| compound | space group | system | method | remark | result |
|---|---|---|---|---|---|
| hydroxylated m-HfO$_2$(001) at a bridging OH coverage of 7.6 nm⁻² | - | Hf atom (in ClHf; bonded to Cl, and to 4 O of the surface) of the adsorbed product of the step O-H* + (O)2HfCl2* → (O)3HfCl* + HCl (earlier: HfCl4 binds at O-H and loses Cl as HCl, then the grafted group loses Cl as HCl to another O-H), adsorbed at a surface density of 0.95 × 10¹⁴ per cm² | r2SCAN+rVV10 | the product may have lower forms | bond length Hf-Cl 2.36 Å; shortest bond length Hf-O (to the surface) 1.95 Å; longest bond length Hf-O (to the surface) 2.07 Å; height above the adsorbate-free surface's top heavy atom 0.9 Å |
| the reaction Hf(NH)Br3* → Hf(HBr)NBr2* on Hf/N-terminated HfN(100) | - | - | r2SCAN+rVV10//rev-vdW-DF2 | the same calculation in rev-vdW-DF2 missed its lab check | activation barrier from the adsorbed reactant 3.51 eV |
| CH3CHOH adsorbed on Ru(0001) precovered with 4.9 C2H5 per nm² | - | 1.02 nm² cell | rev-vdW-DF2 | this method missed its lab check on clean surfaces; the layer has a lower arrangement that the search missed; the search may have missed a lower arrangement of the layer | formation energy (against CH4(g), H2O(g) and H2(g)) 1.82 eV; change in adsorption energy from the clean surface (positive if weaker) 0.59 eV |
| the reaction SiH(CH3)3* → Si(CH3)3* + H* on Mo(110) precovered with 2.3 (Cp) per nm² | - | 1.75 nm² cell | rev-vdW-DF2 | this method missed its lab check on clean surfaces' barriers; the clean surface's value is doubtful; the clean surface's cell may differ in width | energy of the transition state less that on the clean surface, both relative to the gas -0.36 eV |
| one additional N atom incorporated in an amorphous Ti$_{35}$Si$_{22}$N$_{43}$ matrix | - | in one cell, at the most stable site, with nearby atoms Si 1.73, Ti 2.03, Ti 2.06, Ti 2.28, Ti 2.31 Å away | r²SCAN | a learned potential made the glass | vibrational frequency of N in the fixed host (lowest of three modes) 402 cm⁻¹; vibrational frequency of N in the fixed host (middle of three modes) 470 cm⁻¹; vibrational frequency of N in the fixed host (highest of three modes) 795 cm⁻¹ |
| 4H-SiC | P63mc | Er on Si's site, 4H polytype, quasi-cubic (k) Si site, charge +1, 2 unpaired electrons | PBEsol (partly with r2SCAN force constants) + T-matrix | not checked against measurements; the defect's scattering is probably a little low; a charged defect's resonance can depend on the cell's size; leaves out scattering by the defect's spin or reorientation; rough, as its electronic state depends on the k-points; sensitive to a small gap between the defect's levels | lowest resonant phonon-scattering frequency (sharp or broad, from the scattering phase shifts) 2.4 THz |
| a-InGaO (In:Ga = 3:1) | - | Ga atom (neighbours O at 1.84, 1.87, 1.91, 2.01 and 2.10 Å; nearest metal In at 3.04 Å; 2.38 Å from the defect) at an O vacancy (charge +2; the missing O was bonded to 3 In and 1 Ga; nearest metals In at 2.1 Å, Ga at 2.4 Å, In at 2.5 Å, In at 2.7 Å and Ga at 3.3 Å) | HSE06 ΔSCF on r2SCAN geometries | not checked against measurements; a learned potential made the glass; without the cell's charged background, about 0.2 eV higher per unit of positive charge | core-level Ga 2p binding-energy shift (relative to its element's mean in the defect-free film) 0.15 eV |
| breaking of the Si-O bond of Si(NH$_2$)(OH)$_2$-OSiH$_3$ by HF together with HCl in water (silicon oxynitride cluster model) | - | 3 extra explicit H2O, [preassociated etchant] = 1 M, associative mechanism | B3LYP-D4/C-PCM | this method missed its lab check; probably overstates the barrier, as another protonated group would leave first | Gibbs energy rise at 25 °C (between the two points that set ωB97M-V's barrier) 38.7 kJ/mol |